compound; case; method; remark; result
Br-adsorbed Ag(100) (θ = 6.0 Br/nm², initially adsorbate-free surface); surface area of 1.33 nm² per cell; r2SCAN+rVV10; -; "mean net atomic charge (Bader) of added Br with 4 Ag neighbors -0.42 e; r(Br-Ag), average bond length for added Br atoms bonded to 4 Ag 2.796 Å"
Cu at the Σ11 STGB (boundary plane (113), tilt axis [11̄0]) in fcc Rh; solute in place of Rh, solute density per area 2.78 nm⁻²; r2SCAN + Landauer transport; "this method missed its lab check on pure metals' clean boundaries; may not be converged"; "solute-induced increase in specific grain boundary resistance 0.088 fΩ m²; specific resistance (resistance × area) 0.282 fΩ m²; mean electron reflectivity 40.0 %; Landauer G/A 1.418 ×10¹⁵ S/m²"
B impurity at the Σ5 (310)[001] symmetric tilt grain boundary in face-centered cubic Cu; energetically preferred site, 0.81 nm² of boundary area per solute atom; DFT (r2SCAN); -; "solute-to-nearest-Cu distance for the B solute 2.10 Å; net Bader charge of the B solute -0.36 e; V_Voronoi of the B solute 8.4 Å³"
6-atom nickel cluster on the (110) surface of tungsten; without surface reaction; r2SCAN+rVV10; this method missed its lab check; energy of the heaped or upright form less the flat-lying form 1.39 eV
BBr₃ + CH₃OH → BBr₂OCH₃ + HBr (gas-phase protonolysis); -; transition-state theory with Eckart tunneling on PBE0-D3(BJ)//ωB97X-D3(BJ); the same calculation in ωB97M-V missed its lab check on rates; "log₁₀ of the second-order rate constant (cm³ molecule⁻¹ s⁻¹) in the infinite-pressure limit at 100 °C -14.8; log₁₀ of the second-order rate constant (cm³ molecule⁻¹ s⁻¹) in the infinite-pressure limit at 200 °C -14.6; log₁₀ of the second-order rate constant (cm³ molecule⁻¹ s⁻¹) in the infinite-pressure limit at 300 °C -14.5; log₁₀ of the second-order rate constant (cm³ molecule⁻¹ s⁻¹) in the infinite-pressure limit at 400 °C -14.4"
α-Co; substitutional zirconium impurity; RPBE; -; "solute local moment -0.4 μB; defect-induced change in total magnetic moment -4.5 μB"
Mo native oxide, modeled as a-MoO₃ with 4.1 OH/nm²; "reaction O-H* + MoO2Cl2 → O-MoO2Cl* + HCl at a full inhibitor layer of 3-hexyne (bound by hexyne + H* → C6H11*; 2.7 per nm²), less one molecule per cell,, surface cell area 1.46 nm², p = 10 Pa"; transition-state theory on rev-vdW-DF2//r2SCAN+rVV10; "not checked against measurements; from a constrained structure, not a true saddle; one patch of a glass that a learned potential made; the products lie above the transition state; with estimated vibrations"; "Arrhenius parameter E_a for the rate constant from the adsorbed state at 400 °C 0.72 eV; log k (base 10, k in s⁻¹) for the surface reaction from the adsorbed state at 400 °C 7.8; decadic logarithm of the reaction probability per incident molecule at 400 °C -6.3"
HfI₄ on a-Si₃N₄ with 4.3 NH₂ and 4.3 NH per nm²; not dissociated, surface concentration 0.86E14 cm-2; r2SCAN+rVV10; "one small patch, and a learned potential made the glass; the surface is metastable, as it has a lower form; at best metastable, as a reacted form is lower in r2SCAN+rVV10"; "shortest Hf-N bond length between adsorbate and surface 2.33 Å; shortest hydrogen bond donated by surface N-H groups, H···I distance 2.76 Å; largest Hf-I bond length change upon adsorption 0.211 Å"